Simulation summary

CuBSSe (space group I2<sub>1</sub>2<sub>1</sub>2<sub>1</sub>), neutral S<sub>B</sub> defect, 32-atom cell, from the pure elements | PBEsol | formation energy E<sub>f</sub>: 3.0 eV
Mg5In2Ga (space group C2/m), neutral Ga vacancy, 32-atom cell, from the pure elements | HSE06 (remark: doubtful: it includes the strain energy of another functional's geometry) | formation energy E<sub>f</sub>: 1.5 eV
In2GaAlAs4 (space group R3m), neutral Ga-on-Al antisite, 32-atom cell, from the pure elements | r²SCAN | formation energy E<sub>f</sub>: 0.4 eV
Li<sub>2</sub>TaO<sub>3</sub> (space group C2/m), neutral Vac<sub>Li</sub> defect (site 3 of 3), 36-atom cell, from the pure elements | TM (remark: doubtful: it includes the strain energy of another functional's geometry) | formation energy E<sub>f</sub>: 1.9 eV
HfRh<sub>2</sub>Ga (space group P4/mmm), neutral Vac<sub>Hf</sub> defect, 32-atom cell, from the pure elements | PET-OMat-S (machine-learned potential) | formation energy E<sub>f</sub>: 1.9 eV
Sc2InN3 (space group P2/m), neutral In vacancy, 24-atom cell, from the pure elements | MACE-MPA-0 (machine-learned potential) | formation energy E<sub>f</sub>: 3.3 eV
Ba<sub>8</sub>IrO<sub>2</sub> (space group P-1), neutral C<sub>i</sub> defect, 33-atom cell, from the pure elements | r²SCAN+SOC (remark: doubtful: it includes the strain energy of another functional's geometry) | formation energy E<sub>f</sub>: 1.3 eV
La<sub>3</sub>CdAlS<sub>7</sub> (space group P6<sub>3</sub>), neutral Vac<sub>S</sub> defect (site 2 of 3), 24-atom cell, from the pure elements | PBEsol | formation energy E<sub>f</sub>: 2.7 eV
Pd<sub>5</sub>Cu<sub>5</sub>B<sub>2</sub> (space group F-43m), neutral Vac<sub>Pd</sub> defect (14-fold site), 24-atom cell, from the pure elements | BEEF-vdW (remark: doubtful: it includes the strain energy of another functional's geometry) | formation energy E<sub>f</sub>: 1.7 eV
Nb<sub>6</sub>Mn<sub>3</sub>O<sub>11</sub> (space group P-3m1), neutral Vac<sub>Nb</sub> defect, 40-atom cell, from the pure elements | PBEsol (remark: not the ground state) | formation energy E<sub>f</sub>: 3.1 eV
BaCaRu2O8 (space group R-3), neutral O vacancy (3-fold site), 36-atom cell, from the pure elements | MACE-MPA-0 (machine-learned potential) | formation energy E<sub>f</sub>: 2.2 eV
GeSi<sub>5</sub> (space group P2/c), neutral Vac<sub>Si</sub> defect (site 2 of 3), 48-atom cell, Ge-rich | rev-vdW-DF2 (remark: doubtful: it includes the strain energy of another functional's geometry) | formation energy E<sub>f</sub>: 3.1 eV
Sr<sub>2</sub>PdPt<sub>3</sub>Sb<sub>4</sub> (space group P-4m2), neutral Pd<sub>Sb</sub> defect (site 3 of 3), 30-atom cell, from the pure elements | PET-OMat-S (machine-learned potential) | formation energy E<sub>f</sub>: 1.6 eV
TiSnTaS<sub>6</sub> (space group Cm), neutral Sn<sub>i</sub> defect, 27-atom cell, from the pure elements | HSE06+D3(BJ) (remark: doubtful: it includes the strain energy of another functional's geometry) | formation energy E<sub>f</sub>: 0.7 eV
Cs<sub>4</sub>Cl<sub>3</sub>Br (space group I4/mmm), neutral Cl<sub>Br</sub> defect, 32-atom cell, from the pure elements | r²SCAN | formation energy E<sub>f</sub>: -0.3 eV
Ti4AgCu3Al4 (space group Amm2), neutral Al vacancy (next to 1 Ag, 2 Al, 3 Cu and 6 Ti), 36-atom cell, from the pure elements | r²SCAN | formation energy E<sub>f</sub>: 2.6 eV
PdAl<sub>3</sub> (space group Pnma), neutral Vac<sub>Pd</sub> defect, 32-atom cell, Pd-rich | r²SCAN | formation energy E<sub>f</sub>: 2.8 eV
ScGe<sub>3</sub> (space group Cmcm), neutral Vac<sub>Ge</sub> defect (site 3 of 3), 32-atom cell, Sc-rich | HSE06 (remark: doubtful: it includes the strain energy of another functional's geometry) | formation energy E<sub>f</sub>: 0.8 eV
TaMo<sub>3</sub>S<sub>7</sub>Se (space group P3m1), neutral Vac<sub>Se</sub> defect, 48-atom cell, from the pure elements | optB88-vdW (remark: doubtful: it includes the strain energy of another functional's geometry) | formation energy E<sub>f</sub>: 2.5 eV
In<sub>3</sub>Ga<sub>5</sub>Sb<sub>8</sub> (space group P3m1), neutral Vac<sub>Sb</sub> defect (site 8 of 8), 48-atom cell, from the pure elements | PBEsol (remark: doubtful) | formation energy E<sub>f</sub>: 1.6 eV
Ca<sub>2</sub>Mg<sub>3</sub>Au<sub>2</sub>Ga (space group Cm), neutral Vac<sub>Au</sub> defect (next to 3 Ca, 1 Ga and 5 Mg), 48-atom cell, from the pure elements | HSE06 (remark: doubtful: it includes the strain energy of another functional's geometry) | formation energy E<sub>f</sub>: 2.1 eV
SrCa<sub>3</sub>Rh (space group P-1), neutral Vac<sub>Rh</sub> defect, 30-atom cell, from the pure elements | r²SCAN+SOC (remark: doubtful: it includes the strain energy of another functional's geometry) | formation energy E<sub>f</sub>: 1.4 eV
BaCaTa<sub>2</sub>O<sub>6</sub> (space group P4/mmm), neutral F<sub>i</sub> defect, 30-atom cell, from the pure elements | HSE06 (remark: doubtful: it includes the strain energy of another functional's geometry) | formation energy E<sub>f</sub>: -2.1 eV
Mg<sub>2</sub>Zr<sub>3</sub>Pd<sub>3</sub> (space group P6<sub>3</sub>/mcm), neutral Zr<sub>Mg</sub> defect, 32-atom cell, from the pure elements | PBEsol | formation energy E<sub>f</sub>: 0.7 eV
SrIrGe<sub>3</sub> (space group I4mm), neutral Vac<sub>Ir</sub> defect, 25-atom cell, from the pure elements | HSE06 (remark: doubtful: it includes the strain energy of another functional's geometry) | formation energy E<sub>f</sub>: 2.5 eV
VRuIr<sub>6</sub> (space group P4/mmm), neutral vanadium-on-Ru antisite defect, 32-atom cell, from the pure elements | r²SCAN-L (remark: doubtful: it includes the strain energy of another functional's geometry) | formation energy E<sub>f</sub>: -2.0 eV
HfZrAl<sub>4</sub> (space group F-43m), neutral Vac<sub>Hf</sub> defect, 24-atom cell, from the pure elements | r²SCAN | formation energy E<sub>f</sub>: 2.8 eV
Fe<sub>5</sub>Co<sub>3</sub>Pt<sub>8</sub> (space group Pm), neutral Co<sub>Fe</sub> defect (site 4 of 5), 32-atom cell, from the pure elements | PBEsol | formation energy E<sub>f</sub>: 0.3 eV
In<sub>3</sub>Al<sub>5</sub>PAs<sub>7</sub> (space group R3m), neutral Al<sub>In</sub> defect (site 1 of 3), 48-atom cell, from the pure elements | MACE-MPA-0 (machine-learned potential) | formation energy E<sub>f</sub>: -0.7 eV
La<sub>2</sub>AgAl<sub>7</sub> (space group P-4m2), neutral Vac<sub>Al</sub> defect (site 3 of 5), 40-atom cell, from the pure elements | PBEsol | formation energy E<sub>f</sub>: 0.8 eV
Ga<sub>4</sub>N<sub>3</sub>As (space group Pmn2<sub>1</sub>), neutral Vac<sub>N</sub> defect (site 2 of 3), 32-atom cell, from the pure elements | LDA (remark: doubtful: it includes the strain energy of another functional's geometry) | formation energy E<sub>f</sub>: 3.2 eV
Cd<sub>4</sub>Se<sub>3</sub>Te (space group Pm), neutral Vac<sub>Se</sub> defect (site 3 of 3), 32-atom cell, from the pure elements | rev-vdW-DF2 (remark: doubtful: it includes the strain energy of another functional's geometry) | formation energy E<sub>f</sub>: 2.4 eV